Simulation summary

According to DFT-LDA, iridium on the platinum site (Ir_Pt) in In3Pt2 (P-3m1) (1 in 12) (remark: doubtful: it includes the strain energy of another functional's geometry) has a ΔE_sub of 0.7 eV.
At the r2SCAN+D3(BJ) level, the (010) AuPdCs2O4 surface (Amm2) (13.0 Å film) shows a surface energy γ of 0.3 J m⁻².
At the HSE level, La2IrNi4Sb3 (P-4m2) shows a DOS within ~0.4 eV of EF of 0.611 states/eV per atom.
At the r²SCAN level, MoSi2-type Au2Al (I4/mmm) shows a DOS within ~0.4 eV of EF of 0.225 states/eV per atom.
At the rVV10 level, Sn2AlY (P4/mmm) shows a DOS within ~0.4 eV of EF of 0.465 states/eV per atom.
At the HSE level, the (110) AgPdSr2 surface (P4/mmm) (5.3 Å film) (remark: doubtful: it includes the strain energy of another functional's geometry) shows a surface energy γ of 0.5 J m⁻².
According to DFT-LDA, an atomically thin sheet of silicon ditelluride has an E_vac − E_CBM of 3.8 eV.
At the vdW-DF2 level, Se substituting for Te (site 1 of 3) in Cd2Hg2STe3 (Pmm2) (1 in 12) (remark: doubtful: it includes the strain energy of another functional's geometry) shows a ΔE_sub of -0.2 eV.
According to HLE17, tantalum on the zinc site (Ta_Zn) in wurtzite zinc telluride (P63mc) (1 in 18) has a net spin magnetic moment per cell of 2.994 μ_B and a largest local magnetic moment (spin contribution) of 2.006 μ_B.
At the GGA-PBEsol level, AlAuHf (P-62m) shows a c33 of 215.6 GPa, a c44 of 94.87 GPa, a Hill-averaged Poisson ratio of 0.300, an aggregate compressional wave velocity VP of 4.447 km s⁻¹, a shear sound speed (polycrystalline) of 2.378 km s⁻¹ and a θD from the mean sound velocity of 302.2 K.
At the DFT-LDA level, a neutral tellurium antisite on the selenium site (Te_Se) in Bi3Te2Se (P-3m1) (36-atom cell, from the pure elements) (remark: doubtful: it includes the strain energy of another functional's geometry) shows a defect formation energy of 0.3 eV.
According to r²SCAN, the (110) Co5Mn surface (P4/mmm) (3.4 Å film) has a DOS within ~0.2 eV of EF of 0.647 states/eV per atom, a spin polarisation in the vicinity of the Fermi level of -66.59 % and a largest local magnetic moment (spin contribution) of 4.023 μ_B.
At the r²SCAN level, a neutral vanadium antisite on the chromium site in GaCrV2O6 (R3) (40-atom cell, from the pure elements) (remark: doubtful) shows a defect formation energy of -0.5 eV.
At the r²SCAN level, Cl substituting for O in a sheet of TeO3 (1 in 24) (remark: doubtful) shows a net spin magnetic moment per cell of 0.500 μ_B and a largest local magnetic moment (spin contribution) of 0.065 μ_B.
According to optB86b-vdW, a neutral yttrium vacancy (V_Y) (site 1 of 2) in AlSc3Y2N6 (C2) (48-atom cell, from the pure elements) (remark: doubtful: it includes the strain energy of another functional's geometry) has a defect formation energy of 8.5 eV.
At the HSE level, the (010) In2ScN3 surface (Immm) (11.6 Å film) shows a surface energy γ of 0.9 J m⁻².
At the MS-PBEl level, the (111) surface of L12 TiAl3 (Pm-3m) (9.1 Å film) shows a DOS within ~0.2 eV of EF of 0.360 states/eV per atom.
According to r²SCAN, a neutral S-on-Se antisite (site 2 of 3) in TaW3S2Se6 (P-6m2) (48-atom cell, from the pure elements) (remark: doubtful: it includes the strain energy of another functional's geometry) has a defect formation energy of -0.5 eV.
At the r2SCAN+D3(BJ)-ATM level, an atomically thin sheet of GaBNP (C2/m) (1 layer) shows an E_vac − E_CBM of 3.9 eV.
According to HSE, a neutral niobium antisite on the platinum site (Nb_Pt) in CuPt2Mo4Nb (P-4m2) (32-atom cell, from the pure elements) (remark: doubtful: it includes the strain energy of another functional's geometry) has a defect formation energy of 1.0 eV.
At the r2SCAN+SOC level, bismuth on the selenium site (Bi_Se) (6-fold site) in Cu4BaSe3 (Cmcm) (1 in 12) (remark: doubtful: it includes the strain energy of another functional's geometry) shows a ΔE_sub of 1.7 eV.
According to r²SCAN, neutral interstitial carbon (C_i) in AlTi4SiC2 (P-6m2) (32-atom cell, from the pure elements) has a defect formation energy of 1.2 eV.
According to r2SCAN+D3(BJ), P substituting for O (site 1 of 2) in La3YO6 (R-3) (1 in 24) has a ΔE_sub of 7.0 eV.
At the DFT-LDA level, Sc4P3Te (P63/mmc) shows a DOS within ~0.4 eV of EF of 0.270 states/eV per atom.
At the HSE level, the (100) In3AuBa surface (I4mm) (4.7 Å film) shows a work function Φ of 3.6 eV.
According to HSE, the (001) TlCsF2 surface (C2/m) (10.8 Å film) has a calculated lowest direct band-gap energy E_dir of 5.019 eV.
At the GGA-PBEsol level, iron on the platinum site (Fe_Pt) (next to 2 Ga, 8 Pt and 2 Ti) in GaPt6Ti (P4/mmm) (1 in 24) shows a DOS within ~0.4 eV of EF of 0.506 states/eV per atom, a spin polarisation in the vicinity of the Fermi level of -16.58 %, a net spin magnetic moment per cell of 3.551 μ_B and a largest local magnetic moment (spin contribution) of 2.746 μ_B.
At the r²SCAN level, Ni substituting for Ir (4-fold site) in BaIr2Sn2 (Cmme) (1 in 12) shows a DOS within ~0.4 eV of EF of 0.610 states/eV per atom.
At the PBEsol+SOC level, the (001) Fe2Mn5 surface (C2/c) (6.2 Å film) (remark: doubtful) shows a calculated electronic band gap of 0.0 eV.
According to r²SCAN, molybdenum on the tungsten site (Mo_W) (site 1 of 2) in CoRu5W2 (Amm2) (1 in 8) has a lattice constant a of 4.289 Å, a length of lattice vector b of 5.420 Å, a unit cell dimension c of 9.377 Å, an average distance from the impurity site to the 12 nearest atoms of 2.685 Å and a lattice volume change on a per-atom basis of -0.064 %.
According to GGA-PBEsol, a neutral aluminum antisite on the magnesium site (Al_Mg) in AlPt4Mg2Si3 (P-4m2) (40-atom cell) has a DOS within ~0.4 eV of EF of 0.395 states/eV per atom.
According to GGA-PBEsol, NbTaCs6Po8 (P-43m) has an electron effective mass of 0.78 m_e.